Computed values

At the DFT (LDA) level, a (001)-oriented slab of indium iodide (InI$_{2}$) (about 11 Å thick, with Cl for the outermost I) shows a calculated smallest direct gap of 1.885 eV. According to DFT (r2SCAN), cesium rubidium gadolinium selenide (Cs$_{3}$RbGd$_{4}$Se$_{8}$) (space group No. 166) has a net moment of 1.75 μB/atom. According to DFT (r2SCAN), Te$_{\mathrm{Pb}}$ in rock salt PbSe (space group No. 225) (1 in 16) (remark: doubtful: the moment doesn't fit the electron count, so bands are partly filled on this k-mesh) has a calculated gap between filled and empty levels of 0.000 eV. At the DFT (PBEsol) level, Rb$_{6}$BiAsS$_{8}$ (space group No. 215) shows an energy of formation of -0.81 eV/atom. At the hybrid DFT (HSE06) level, YCo2Ga2 (space group P4/nmm) shows a density of states within about 0.2 eV of the Fermi level of 0.437 states/eV per atom. According to hybrid DFT (HSE06), Pt$_{\mathrm{Ga}}^{0}$ (8-fold site) in Sr$_{2}$MgPt$_{4}$Ga$_{3}$ intermetallic (space group No. 115) (40-atom cell) has a density of states within about 0.4 eV of the Fermi level of 0.354 states/eV per atom. According to DFT (PBEsol), a (110)-oriented slab of La$_{3}$RhAu intermetallic (about 12 Å thick (on the ordered crystal's own axes), with Lu for the outermost La) has a mean distance to the nearest neighbour of 2.769 Å, a height between the outermost atoms of 9.696 Å and a distance from a replaced site to the nearest atom of the rest of the film of 2.607 Å. At the MS-PBEl level, an ultrathin sheet of AlAsSiS (space group No. 156) (1 layer) shows a calculated smallest direct gap of 2.823 eV. According to DFT (r2SCAN), Sb substituting for Se (site 1 of 2) in BeCdSe2 (space group Pna21) (1 in 16) has a net spin moment of the cell of 1 μB and a largest spin moment on one atom of 0.218 μB. According to hybrid DFT (HSE06), the (001) facet of copper germanide (Cu$_{2}$Ge) (space group No. 129) (11.9 Å film) (remark: doubtful) has a density of states within about 0.2 eV of the Fermi level of 0.315 states/eV per atom. At the DFT (r2SCAN) level, the (100) facet of Fe$_{7}$Ga$_{3}$ intermetallic (space group No. 12) (12.7 Å film) shows a net moment of 1.75 μB/atom. According to DFT (LDA), Pb$_{\mathrm{Ga}}$ in scandium silver gallium sulfide (ScAg$_{2}$GaS$_{4}$) (space group No. 82) (1 in 5) has a net spin moment of the cell of 0.962 μB and a largest spin moment on one atom of 0.088 μB. At the EAM (force field) level, TiTa$_{4}$Mo$_{5}$ intermetallic (space group No. 123) shows an elastic constant C44 of 99.30 GPa, a Poisson's ratio (Hill average) of 0.319, a longitudinal speed of sound in a polycrystal of 5.100 km/s, a transverse speed of sound in a polycrystal of 2.630 km/s and an elastic Debye temperature of 343.4 K. According to M11, Cr$_{\mathrm{Sb}}^{0}$ in CrMnSb$_{2}$O$_{8}$ (space group No. 65) (24-atom cell) (remark: not the ground state) has a calculated widest gap near the Fermi level of 1.516 eV, a calculated gap between filled and empty levels of 0.000 eV, a net spin moment of the cell of 15 μB and a largest spin moment on one atom of 3.968 μB. According to hybrid DFT (HSE06), Ge substituting for Al (site 1 of 2) in Ga3Al2BAs6 (space group P3m1) (1 in 6) has a calculated widest gap near the Fermi level of 0.718 eV and a calculated gap between filled and empty levels of 0.000 eV. At the DFT (r2SCAN) level, the (100) facet of scandium cobalt antimonide (ScCo$_{4}$Sb$_{2}$) (space group No. 136) (10.9 Å film) shows a surface energy of 1.10 J/m2. According to DFT (r2SCAN), Se$_{\mathrm{As}}$ in Ga$_{6}$N$_{2}$P$_{3}$As (space group No. 156) (1 in 4) (remark: doubtful: the moment doesn't fit the electron count, so bands are partly filled on this k-mesh) has a net spin moment of the cell of 0.556 μB and a largest spin moment on one atom of 0.040 μB. According to vdW-DF-C09, Sr$_{2}$P$_{2}$O$_{7}$ (space group No. 12) has a mean electron mass of 0.49 m_e. At the DD-r2SCANH level, Ca3MgNb2N6 (space group P1) shows a calculated band gap of 3.11 eV. According to r2SCAN+rVV10, In$_{5}$AlN$_{2}$As$_{4}$ (space group No. 156) has a density of states within about 0.4 eV of the Fermi level of 0.077 states/eV per atom. At the DFT (r2SCAN) level, Tl$_{\mathrm{In}}$ (4-fold site) in magnesium tin indium sulfide (MgSnIn$_{4}$S$_{8}$) (space group No. 160) (1 in 8) shows a lattice constant a of 7.825 Å, a lattice constant c of 19.18 Å, a mean distance from the doped site to its 4 nearest neighbours of 2.798 Å and a change in volume per atom of 2.033 %. According to DFT (r2SCAN), Pt$_{\mathrm{W}}^{0}$ in W$_{2}$IrPt intermetallic (space group No. 123) (36-atom cell, from the pure elements) (remark: doubtful) has a defect formation energy of 0.17 eV. At the HSE12 level, Ti$_{\mathrm{Zr}}$ in ZrNbAl$_{4}$ intermetallic (space group No. 216) (1 in 4) shows a density of states within about 0.4 eV of the Fermi level of 0.314 states/eV per atom. At the HSE12s level, LaAg$_{2}$Zn$_{2}$ intermetallic (space group No. 139) shows a density of states within about 0.2 eV of the Fermi level of 0.623 states/eV per atom.